Crystal	Symmetry	Case	Theory	Remark	Interaction energy of the pair (negative for attraction) [eV]
C12Mg7Na	C2/m	near pair	optB86b-vdW	doubtful: it includes the strain energy of another functional's geometry	-0.012
Ag8InTe6	P1	two widely spaced dopants	HISS	doubtful: it includes the strain energy of another functional's geometry	0.431
Al7GeTi8	Immm	near pair	SOGGA	doubtful: it includes the strain energy of another functional's geometry	0.052
Ir13RhTi2	Amm2	two widely spaced dopants	PET-MAD-S 1.6 (machine-learned potential)	-	0.027
Al3As5Ga6Sb3Te	Cm	near pair	LDA	doubtful: it includes the strain energy of another functional's geometry	0.214
Mg5Pt20Sn2Zn13	C2/m	middle dopant–dopant configuration	PET-OMat-S (machine-learned potential)	-	0.107
CCl7NSc5	Cm	middle dopant–dopant configuration	HISS	doubtful: it includes the strain energy of another functional's geometry	-0.239
As5Ga8Sb2Se	P1	near pair	r2SCAN	doubtful: the reference from which the result counts may be unsound	0.171
In4Ga4SiP5Sb2	P3m1	far pair	PET-OMat-S+D3(BJ) (machine-learned potential)	-	-0.398
Mn7VB8	C2	close pair	PET-OMat-S (machine-learned potential)	-	-0.074
BGe5N8	Cc	middle dopant–dopant configuration	r2SCAN	doubtful: the cell, or its vacuum, may be too small for this result	-0.781
As5In7Sb3Ti	Cm	two widely spaced dopants	r2SCAN+D3(BJ)	doubtful: it includes the strain energy of another functional's geometry	-0.166
Ta9MoNb2C6	P3m1	far pair	CHGNet 0.3.0 (machine-learned potential)	-	-0.028
CdS12Ta5	P-62m	near pair	HISS	doubtful: it includes the strain energy of another functional's geometry	1.710
K5SrNa2Ag4As4	P1	middle pair	MACE-MPA-0+D3(BJ) (machine-learned potential)	-	0.066
Al5GeIn6P10Sb2	P3m1	middle dopant–dopant configuration	GFN1-xTB (tight binding)	doubtful: it includes the strain energy of another functional's geometry	0.161
Al7Ru4Sb	P-1	near pair	LDA	doubtful: it includes the strain energy of another functional's geometry	-0.288
Bi2Ga14Se7Te12	P1	middle dopant–dopant configuration	MS-PBEl	doubtful: it includes the strain energy of another functional's geometry	-0.067
Pd25Si2Ta9	Cm	near pair	MS-B86bl	doubtful: it includes the strain energy of another functional's geometry	0.947
Ag4Cd2SeSn2Te7	P1	near pair	GAM	doubtful: it includes the strain energy of another functional's geometry	-0.013
Al7Co2GaIr4Rh2	R-3m	two widely spaced dopants	r2SCAN	doubtful: the cell, or its vacuum, may be too small for this result	0.007
In6Se7S	R-3m	middle pair	PET-OMAD-S (machine-learned potential)	doubtful: it includes the strain energy of another functional's geometry	-0.007
Ta2Nb5MoAsP7	P1	far pair	r2SCAN	-	-0.021
Au8Cu7Mo	I4/mmm	middle dopant–dopant configuration	EAM (force field)	-	0.032
Cu4Se7Si2TeZn2	P1	near pair	HSE06	doubtful: the reference from which the result counts may be unsound	0.145
Mg19Sn2In3	P1	far pair	LDA	doubtful: it includes the strain energy of another functional's geometry	-0.098
Ag4IrPt7Zr4	C2/m	near pair	HSEsol	doubtful: it includes the strain energy of another functional's geometry	0.002
IK4Sb2Se7Y2	Cm	near pair	HSE06	doubtful: it includes the strain energy of another functional's geometry	-0.507
Ge4Pd7PtSi4	Cm	near pair	MACE-MPA-0 (machine-learned potential)	-	-0.169
AsCd4Hg2Mg2Te7	P1	two widely spaced dopants	LDA	doubtful: it includes the strain energy of another functional's geometry	-0.031
Mn3Al9Ga	Cc	far pair	PET-OMat-S (machine-learned potential)	-	0.009
Al28As12In7S2Sb21	P1	middle dopant–dopant configuration	r2SCAN	-	0.099